Calculated properties

According to HSE, rhombohedral AgNCO (R-3) has a calculated widest gap in the density of states around E_F of 4.227 eV and a calculated E_LUMO − E_HOMO of 4.227 eV.
According to rVV10, a neutral O interstitial in MgSn2O3 (Pmmn) (24-atom cell, from the pure elements) has a ΔE_f of -2.34 eV.
At the r²SCAN level, a magnesium dopant on a palladium site (Mg_Pd) in MoSi2-type Ti2Pd (1 in every 9 substituted) shows a lattice parameter a of 3.080 Å, a unit-cell edge length c of 10.21 Å, a ⟨d⟩ from the doped site to its 8 NNs of 2.792 Å and a relative variation of the volume per atom of 1.303 %.
According to GGA-PBEsol, a lead dopant on a calcium site (Pb_Ca) in hexagonal BaCaS2 (P63/mmc) (1 in every 8 substituted) has a calculated widest gap in the density of states around E_F of 1.910 eV and a calculated E_LUMO − E_HOMO of 1.910 eV.
At the PET-MAD-S 1.6 (machine-learned potential) level, the (100) face of triclinic Cu8GaAl2 (P-1) (slab thickness = 10.6 Å) shows a surface formation energy of 1.77 J/m².
At the MS-PBEl level, a selenium dopant on an arsenic site (Se_As) in triclinic InAl3AsSb3 (P1) (1 in every 4 substituted) shows a calculated widest gap in the density of states around E_F of 0.524 eV and a calculated E_LUMO − E_HOMO of 0.000 eV.
At the GGA-PBEsol level, the (110) face of tetragonal MnCo5 (P4/mmm) (slab thickness = 3.4 Å) shows a net magnetization of 2.02 μ_B/atom.
At the r²SCAN level, a silicon dopant on a boron site (Si_B) (site 2 of 4) in orthorhombic B3P2As (Pmm2) (1 in every 12 substituted) shows a lattice parameter a of 3.309 Å, a cell parameter along the b axis of 9.984 Å, a unit-cell edge length c of 4.641 Å, a ⟨d⟩ from the doped site to its 4 NNs of 2.210 Å and a relative variation of the volume per atom of 3.930 %.
At the OFR2 level, Np2AsP (P4/mmm) shows a net magnetization of 1.93 μ_B/atom.
At the SOGGA level, melilite-type Ba2CuGe2O7 shows a largest atomic spin magnetic moment of 0.607 μB.
At the SevenNet-0 (machine-learned potential) level, monoclinic HfZn3AlGa2 (C2/m) shows an E_f of -0.16 eV/atom.
At the r2SCAN+D3(BJ) level, monoclinic Nb2Pt3S2Se8 (C2/m) shows a Nb–neighbour distance averaged over the 6 closest atoms of 2.614 Å.
At the HSE level, OsRuP4 (P2/m) (remark: doubtful: it includes the strain energy of another functional's geometry) shows an E_f of -0.76 eV/atom.
At the HSE level, hexagonal Nb2Mo2AlC3 (P63/mmc) shows an elastic tensor component C33 of 398.5 GPa, an elastic tensor component C44 of 95.83 GPa and a polycrystalline Poisson's ratio ν (Hill average) of 0.276.
At the GGA-PBEsol level, the (11-20) face of rhombohedral Sc2AsSe (R-3m) (slab thickness = 5.7 Å) shows an average DOS within approximately ±0.2 eV of the Fermi level of 0.486 states/eV per atom.
At the GGA-PBEsol level, the (100) face of orthorhombic InGaSSe (Pmn21) (slab thickness = 7.8 Å) shows an average nearest-neighbor distance of 2.452 Å, a slab thickness between the outermost nuclei of 8.750 Å and a minimum distance between any two atoms of 2.289 Å.
At the r²SCAN level, tetragonal Mg2Mo4NiRh5 (I4/mmm) shows a volume per atom of 14.4 Å^3/atom.
According to r²SCAN, a nitrogen dopant on an oxygen site (N_O) in monoclinic AgCu2O4 (C2/c) (1 in every 16 substituted) has an average DOS within approximately ±0.4 eV of the Fermi level of 0.341 states/eV per atom.
At the HSE12s level, the (110) face of tetragonal HgZnTe2 (I-42d) (slab thickness = 6.7 Å) shows an electron affinity χ of 3.61 eV.
According to HSE, the (100) surface of CdHg4S2Se3 (I-4m2) (8.5 Å film) has an electron affinity χ of 4.47 eV.
According to r²SCAN, the (110) face of cubic MgZrIrAl (F-43m) (slab thickness = 11.3 Å) has a surface formation energy of 1.73 J/m².
According to BLYP, a titanium dopant on a chromium site (Ti_Cr) in cubic HfWCr4 (F-43m) (1 in every 16 substituted) (remark: doubtful: it includes the strain energy of another functional's geometry) has a ΔE_sub of -0.13 eV.
According to CAM-B3LYP, LaTaO4 (Cmc21) has a calculated widest gap in the density of states around E_F of 8.234 eV and a calculated E_LUMO − E_HOMO of 8.234 eV.
According to r²SCAN, cubic In4Sn4Bi3Sb (P-43m) has a formation energy referenced to the F-43m phases of InSnBi and InSnSb of -0.874 meV atom⁻¹.
According to LDA, a sheet of monoclinic In2SSeTe (Cm) (1L) (remark: doubtful) has a vacuum work function of 5.19 eV.
According to r²SCAN, a gallium dopant on a germanium site (Ga_Ge) (site 1 of 2) in cubic Fe2AlGe (Pm-3m) (1 in every 8 substituted) (remark: doubtful) has a spin polarization near the Fermi level of -24.51 %, a net spin magnetisation per cell of 3.998 μB and a largest atomic spin magnetic moment of 1.213 μB.
According to mBEEF, monoclinic Be2Hg5Te7 (Cm) has a calculated E_LUMO − E_HOMO of 0.000 eV.
According to LDA, tetragonal Sc3Ni2Ga (P4/mmm) has an average DOS within approximately ±0.4 eV of the Fermi level of 0.693 states/eV per atom.
According to HSE, the (010) face of orthorhombic In3Al2N2P3 (Imm2) (slab thickness = 5.8 Å) has an ionization potential of 5.14 eV.
According to r²SCAN, a neutral vacant arsenic site (Va_As) in orthorhombic GaAlNAs (P2221) (32 atoms/cell) has an average nearest-neighbor outward relaxation at the defect site of -0.275 Å and a maximum atomic displacement in the host lattice of 0.545 Å.
According to r²SCAN, a neutral Cd vacancy (site 2 of 3) in CdS (R3m) (24-atom cell, S-rich) has a ΔE_f of 2.91 eV.
At the r²SCAN level, the (100) face of tetragonal CsK2OsO4 (I-4m2) (slab thickness = 16.0 Å) shows an average nearest-neighbor distance of 2.191 Å, a slab thickness between the outermost nuclei of 14.67 Å and a minimum distance between any two atoms of 1.794 Å.